Calculated properties

Mn4Ag8KCl24 in C2/m, No. 12
functional: r2SCAN+U+rVV10
mass density: 3.58 g/cm³
energy above the convex hull of competing phases: 50 meV/atom
total density of states (TDOS) at E_F: 0.43 per eV per atom

monoclinic vanadium trioxide
functional: r2SCAN+U
mass density: 4.90 g/cm³
measured: V2O3 (R-3c): density 4.84 g/cm³ (specific gravity)

VAlO3 in R32, No. 155
functional: DFT (PBE)
mass density: 4.42 g/cm³
cohesive energy of the solid: 6.19 eV atom⁻¹
total density of states (TDOS) at E_F: 0.66 per eV per atom

CuSi2O5 in Imm2, No. 44
functional: r2SCAN+rVV10
mass density: 2.94 g/cm³
energy above the convex hull of competing phases: 81 meV/atom
cohesive energy of the solid: 5.91 eV atom⁻¹

LaTlBr6 in R3, No. 146
functional: DFT (r2SCAN)
mass density: 4.51 g/cm³
energy above the convex hull of competing phases: 57 meV/atom
cohesive energy of the solid: 3.14 eV atom⁻¹

Tl2O3 in P21
functional: DFT (r2SCAN)
mass density: 10.46 g/cm³
energy above the convex hull of competing phases: 66 meV/atom
cohesive energy of the solid: 3.26 eV atom⁻¹
measured: Tl2O3 (Ia-3): density 10.11 g/cm³, cohesive energy 3.12 eV per atom (heats of formation)

Tl3SbTeSe2 in P21, No. 4
functional: r2SCAN+rVV10
mass density: 7.64 g/cm³
energy above the convex hull of competing phases: 13 meV/atom
cohesive energy of the solid: 2.90 eV atom⁻¹

ordered LiMg0.75Hg0.25As in P-43m, No. 215
functional: DFT (r2SCAN)
mass density: 4.19 g/cm³
energy above the convex hull of competing phases: 7 meV/atom
cohesive energy of the solid: 2.71 eV atom⁻¹